DFT results

crystal, symmetry, system, method, remark, enthalpy of formation [eV per atom]
AgCdY₂, Fm-3m, -, TM, doubtful: it includes the strain energy of another functional's geometry, -0.29
CaGeMgN₄Si, I-4, "SL with (m, n) = (1, 1)", WC, doubtful: it includes the strain energy of another functional's geometry, -1.15
GaLaSeTe, Pm, "SL with (m, n) = (4, 4)", MACE-MPA-0 (machine-learned potential), -, -1.23
2H-AgGaO₂, P6₃/mmc, -, RPA@r2SCAN, -, -1.44
Ag₂Cd₂CsRbSe₄, P-4m2, "SL with (m, n) = (1, 1)", MS-PBEl, doubtful: it includes the strain energy of another functional's geometry, -0.68
ScTe, P6₃/mmc, -, r2SCAN+D3(BJ)-ATM, -, -1.37
Zn2In2As2SeS, Pm, 2 + 2 superlattice, DFT (PBEsol), -, -0.39
BaPbS₆Ti₂, P4/mmm, "SL with (m, n) = (2, 2)", PET-MAD-S 1.6 (machine-learned potential), -, -1.49
AlGaMg₂Pt₂, P-3m1, "SL with (m, n) = (2, 2)", BEEF-vdW, -, -0.72
Fe₃Nb₂Pt₃, Pmmm, -, DFT (PBEsol), -, -0.43
AgSbTe, Pnma, -, LAK, doubtful: it includes the strain energy of another functional's geometry, -0.10
Cd₃Nb, Pm-3m, -, DFT-LDA, -, 0.08
Nb5V5Cr2, Pmmm, 1 + 1 superlattice, r2SCAN meta-GGA, -, 0.13
CoIrMo₂, P4/mmm, -, PET-OMat-S (machine-learned potential), -, -0.13
AsGeMgSb, I2₁2₁2₁, "SL with (m, n) = (3, 3)", r2SCAN meta-GGA, -, -0.23
In₄SSe, R-3m, "SL with (m, n) = (2, 2)", PET-MAD-S 1.6 (machine-learned potential), -, -0.38